Computed values

DFT-PBEsol gives a free-standing 2D crystal of TaSnSSe3 (remark: doubtful) a work function of 5.21 eV. BLYP gives the (11-20) surface of Ru2CoNi2Al3 (R3m) (10.2 Å film) a work function of 4.18 eV. DFT-HSE06 gives a (110)-oriented film of HfTiMnRh (≈9 Å thick, Mn → Cu substitution at the outermost Mn sites) a work function of 4.11 eV. DFT-r2SCAN gives a Ti2CuAl3(10-10) slab (P63/mmc) (4.4 Å thick) a work function of 4.14 eV. DFT-r2SCAN gives a RuNi8(110) slab (I4/mmm) (10.5 Å thick) a work function of 4.76 eV. DFT-PBEsol predicts that a SrMg2SnSi(100) slab (I4mm) (9.2 Å thick) has a work function of 3.41 eV. BEEF-vdW gives an YZr4Ru5(110) slab (P4/mmm) (6.9 Å thick) a work function of 4.37 eV. DFT (LDA) predicts that a Mo2RuNi(100) slab (I4/mmm) (5.7 Å thick) has a work function of 4.36 eV. DFT-r2SCAN predicts that a Sr6Rh2Ag(11-20) slab (P-31m) (11.0 Å thick) has a work function of 2.38 eV. DFT-PBEsol gives a Ni2CuAl(110) slab (Pmmm) (6.2 Å thick) a work function of 4.92 eV. DFT-PBEsol gives a Co8Au(001) slab (I4/mmm) (5.3 Å thick) a work function of 4.85 eV. DFT-HSE06 gives the (100) surface of Sc2Pd2Ag (P4/mbm) (3.7 Å film) a work function of 3.81 eV.